First-principles data

Y$_4$PtZn [F$\bar{4}$3m, cubic], (511) face by DFT (r2SCAN) → specific surface energy 1.2 J m⁻²
Mo$_7$Tc [Im$\bar{3}$m, cubic], (321) face by DFT (r2SCAN) → specific surface energy 3.2 J m⁻²
Nb$_6$Si$_5$ [Ibam, orthorhombic], (251) face by DFT (r2SCAN) → specific surface energy 2.2 J m⁻²
CdGaSbTe [R3m], (11-20) surface by DFT (r2SCAN) → specific surface energy 0.4 J m⁻²